First-principles data

Mg₄CaBaAs₄ in P2/m, -1.6% biaxial strain in the (001) plane by DFT-PBE → calculated direct band gap 1.169 eV
Li3Cl2Br in P-6m2 by DFT-PBE → average electron effective mass 0.47 m₀